* ZnTc2Si3 [Amm2]: a learned potential, quasi-harmonic to first order, on a structure that the potential relaxed and DFT didn't thermal expansion along c at 300 K by a learned potential 8.8 10⁻⁶/K